DFT results

compound & space group & system & method & electronic density of states near the Fermi level (within about 0.2 eV) [states/eV per atom] \\
\hline
BaLa2Co & P-3m1 & (11-20) surface, 4.1 Å film & DFT-PBEsol & 1.691 \\